Calculated properties

- CuTaO$_3$ in C2/m, No. 12: PBEsol formation enthalpy -2.10 eV/atom
- ZrNbAlC in P$\bar{6}$m2, No. 187: SCAN+rVV10 (remark: doubtful: it includes the strain energy of another functional's geometry) formation enthalpy -0.69 eV/atom
- CuSn$_2$ in Fm$\bar{3}$m, No. 225: PBEsol formation enthalpy -0.01 eV/atom
- TaNb$_4$N$_5$ in Amm2, No. 38: HSE06 formation enthalpy -1.29 eV/atom
- TiAu$_4$ in I4/m, No. 87: optB88-vdW (remark: doubtful: it includes the strain energy of another functional's geometry) formation enthalpy -0.28 eV/atom
- InB2N2P in P3m1: vdW-DF3-opt2 formation enthalpy 0.09 eV/atom
- As$_4$O$_2$Se$_3$S in P1, No. 1: r2SCAN+D3(BJ) formation enthalpy -0.47 eV/atom
- MgZnSeS in Pna2$_1$, No. 33: LDA formation enthalpy -1.07 eV/atom
- Ti$_3$Nb$_3$Ir$_2$ in R32, No. 155: MACE-MPA-0 (machine-learned potential) formation enthalpy -0.49 eV/atom
- TaRhNiMn in I$\bar{4}$m2, No. 119: r2SCAN (remark: not the ground state) formation enthalpy -0.36 eV/atom
- Li$_2$RhO$_2$F in P$\bar{3}$m1, No. 164: optB88-vdW formation enthalpy -2.08 eV/atom
- In4N2PSb in Cm: N12 (remark: doubtful: it includes the strain energy of another functional's geometry) formation enthalpy 0.33 eV/atom
- BaSr$_3$AsSbBr$_2$ in Pm, No. 6: PET-MAD-S 1.6 (machine-learned potential) formation enthalpy -1.86 eV/atom
- CuZnGe in F-43m: r2SCAN formation enthalpy 0.03 eV/atom
- ZrWO$_4$ in Cmmm, No. 65: PBEsol formation enthalpy -2.52 eV/atom
- BaMgPd$_2$Cd$_2$ in P$\bar{3}$m1, No. 164: HSE06 formation enthalpy -0.53 eV/atom
- Pt$_2$CuGa in I4/mmm, No. 139: OFR2 (remark: doubtful: it includes the strain energy of another functional's geometry) formation enthalpy -0.49 eV/atom
- Cs$_2$ZnSn in Cmcm, No. 63: PBEsol formation enthalpy -0.18 eV/atom
- Cr$_2$Ni$_5$Pt in I4/mmm, No. 139: r2SCAN formation enthalpy -0.05 eV/atom
- RbTlS in R3m, No. 160: PBEsol formation enthalpy -0.70 eV/atom
- SnGe5SiC in Pm: PET-OMAD-S (machine-learned potential) formation enthalpy 0.23 eV/atom
- Au$_2$AgCuIn$_2$ in P$\bar{4}$m2, No. 115: r2SCAN formation enthalpy -0.07 eV/atom
- Ga$_2$CO in R$\bar{3}$m, No. 166: HSE06 formation enthalpy -0.39 eV/atom
- CaAl$_2$Te$_4$ in Cccm, No. 66: PET-OMat-S (machine-learned potential) formation enthalpy -0.78 eV/atom